| formula | symmetry | system | functional | rate at which polar phonons scatter whichever carriers they scatter less [per ps] |
|---|---|---|---|---|
| Pb2Se11 | P1 | level: amset-hse06, length: 12, thickness: 3, oxide: 0.7, gates: 2, supply: 0.6, off: -8 | HSE | 79.1 |